Computed values

MgAuGa (P-62m, no. 189)
functional: r2SCAN meta-GGA
theoretical electronic band gap: 0.00 eV

CaHoCuSe₂S (Cmcm, no. 63)
functional: r2SCAN meta-GGA
formation energy per atom: -1.80 eV atom⁻¹

Au₅Ge₂Bi₂ (C2/m, no. 12)
functional: r2SCAN meta-GGA
DOS at the Fermi level: 0.31 per eV per atom

Sr2GdNbO6 (P21/c)
functional: HSE06 hybrid DFT
theoretical E_g^dir: 4.75 eV

K3MnIn3Br8 (R-3m)
functional: HSE06 hybrid DFT
theoretical E_g^dir: 3.71 eV

lanthanum oxide iodide (P4/nmm, no. 129)
functional: r2SCAN+rVV10 shifted to the HSE06 gap
n_o(589 nm): 2.19
n (E ∥ c, λ = 589 nm): 2.10

In₄GaBi₂ (Cmmm, no. 65)
functional: r2SCAN+rVV10
CIE 1976 lightness: 90
redness (a*): 1
b* coordinate in CIELAB colour space: 3
CIELAB chroma C*: 3

Nb₄Fe₅Zn (P4/mmm, no. 123)
functional: r2SCAN meta-GGA
Bader volume averaged over Nb sites: 14.5 Å3
Bader volume averaged over Fe sites: 14.1 Å3
Bader volume averaged over Zn sites: 13.1 Å3

Y₆SnBi₂Te₃ (C2/m, no. 12)
functional: r2SCAN+rVV10
CIE 1976 lightness: 66
redness (a*): 0.00
b* coordinate in CIELAB colour space: -1
CIELAB chroma C*: 1

Y5Zr3Ni16As12 (P-62m)
functional: r2SCAN meta-GGA
number of electrons in occupied 4s states per As atom: 1.5
arsenic 4s band centre (filled states only, Fermi level at zero): -12.42 eV
number of electrons in occupied 4p states per As atom: 3.9
arsenic 4p band centre (filled states only, Fermi level at zero): -4.70 eV

Fe₆Ga₂N (P4/mmm, no. 123)
functional: r2SCAN meta-GGA
magnetization: 0.62 T
spin polarisation at the Fermi level: 11 %

YFe₂As₂ (I4/mmm, no. 139)
functional: r2SCAN meta-GGA
Fe–As nearest-neighbor distance: 2.46 Å
Y–As nearest-neighbor distance: 3.06 Å

Tl₂CoI₄ (P2₁/m, no. 11)
functional: r2SCAN+U+rVV10
Co–I nearest-neighbor distance: 2.60 Å
Tl–I nearest-neighbor distance: 3.42 Å

V₂Pd₅Au (Pbam, no. 55)
functional: r2SCAN meta-GGA
Bader volume averaged over V sites: 10.3 Å3
Bader volume averaged over Pd sites: 16.2 Å3
Bader volume averaged over Au sites: 18.5 Å3

CaNiC₂ (Amm2, no. 38)
functional: r2SCAN meta-GGA
Ni quadrupolar coupling constant C_Q (absolute value): 43.9 MHz
position of the highest-frequency peak in the nickel NQR spectrum: 22.0 MHz
carbon electric field gradient (V_zz): -4.14 ×10²¹ V/m²
carbon electric field gradient (EFG) asymmetry parameter: 0.65

La₃BiSe₂ (P-3m1, no. 164)
functional: r2SCAN+rVV10
elastic stiffness C11: 112 GPa
elastic stiffness C12: 36.5 GPa
elastic stiffness C13: 53.0 GPa
elastic stiffness C33: 93.1 GPa
elastic stiffness C44: 56.0 GPa
elastic stiffness C14: 25.0 GPa

BaMg₂PtGa (I4mm, no. 107)
functional: r2SCAN meta-GGA
Mg quadrupolar coupling constant C_Q (absolute value): 4.49 MHz
position of the highest-frequency peak in the magnesium NQR spectrum: 1.33 MHz
gallium electric field gradient (V_zz): -4.08 ×10²¹ V/m²
gallium electric field gradient (EFG) asymmetry parameter: 0.00
Ga quadrupolar coupling constant C_Q (absolute value): 16.9 MHz
position of the highest-frequency peak in the gallium NQR spectrum: 8.44 MHz

CeGdO2Br2 (P4mm)
functional: r2SCAN+rVV10 shifted to the HSE06 gap
n_o(589 nm): 1.98
n (E ∥ c, λ = 589 nm): 1.93

CaTi₂Rh₃ (P4/mmm, no. 123)
functional: r2SCAN meta-GGA
mean net atomic charge of Ca from Bader analysis: 1.26 e
mean net atomic charge of Ti from Bader analysis: 1.50 e
mean net atomic charge of Rh from Bader analysis: -1.42 e

LaYGe2 (Amm2)
functional: r2SCAN meta-GGA
reflectance dip wavelength: 740 nm
reflectance at the dip: 41 %

SrPt₃Au₉ (C2/m, no. 12)
functional: r2SCAN meta-GGA
mean net atomic charge of Sr from Bader analysis: 1.52 e
mean net atomic charge of Pt from Bader analysis: -0.21 e
mean net atomic charge of Au from Bader analysis: -0.10 e

Fr2SrNb2O7 (C2/m)
functional: r2SCAN shifted to the HSE06 gap
threshold energy for direct absorption of 1 per micrometer: 4.30 eV
theoretical E_onset − E_g: 1.14 eV
threshold energy for direct absorption of 10 per micrometer: 4.65 eV
coefficient of direct absorption for 589 nm light: 0.00 per μm
ideal solar cell efficiency for a 0.5 μm thick absorber with direct absorption only: 0.0 %

LuPbH (P-6m2, no. 187)
functional: r2SCAN meta-GGA
Bader volume averaged over Lu sites: 15.4 Å3
Bader volume averaged over Pb sites: 33.1 Å3
Bader volume averaged over H sites: 7.6 Å3

ScNbRh2 (P4/mmm)
functional: r2SCAN meta-GGA
DOS at the Fermi level: 0.76 per eV per atom

Mg₃Ni₂Rh (P-3m1, no. 164)
functional: r2SCAN meta-GGA
rhodium electric field gradient (V_zz): -0.48 ×10²¹ V/m²
rhodium electric field gradient (EFG) asymmetry parameter: 0.00

CrP₄O₁₂ (P2₁, no. 4)
functional: r2SCAN+U
ΔE_hull: 65 meV per atom
ρ: 2.50 g/cm^3

Ba₄SbAs₂ (I-42d, no. 122)
functional: r2SCAN+rVV10
DOS at the Fermi level: 1.14 per eV per atom

HfGaGe (Cmcm, no. 63)
functional: r2SCAN meta-GGA
Bader volume averaged over Hf sites: 14.6 Å3
Bader volume averaged over Ga sites: 18.1 Å3
Bader volume averaged over Ge sites: 20.2 Å3

Y₄BiAsTe₂ (P2/m, no. 10)
functional: r2SCAN+rVV10
plasma frequency ω_p: 3.60 eV
rms Fermi velocity ⟨v_F²⟩^(1/2): 5.83 ×10⁵ m/s
ρλ: 23.5 ×10⁻¹⁶ Ω m²
ħω_p,min: 3.27 eV
largest principal plasma frequency: 3.82 eV
ρ × λ (best axis): 20.9 ×10⁻¹⁶ Ω m²

ScZr₃C₂ (P-3m1, no. 164)
functional: r2SCAN meta-GGA
unscreened plasma energy of the conduction electrons: 2.38 eV
minimum Drude plasma frequency over polarization directions: 2.30 eV
lowest plasmon excitation energy: 15.61 eV
solar energy absorption of an opaque layer: 53 %
T_vis of a 10 nm film: 50 %
spectral width of the indefinite-permittivity range: 0.00 eV

double perovskite Ca₂MgTeO₆
functional: r2SCAN meta-GGA
mean net atomic charge of Ca from Bader analysis: 1.61 e
mean net atomic charge of Mg from Bader analysis: 1.77 e
mean net atomic charge of Te from Bader analysis: 3.45 e
mean net atomic charge of O from Bader analysis: -1.41 e

Ag2PbF4 (I41/amd)
functional: r2SCAN meta-GGA
formation energy per atom: -1.73 eV atom⁻¹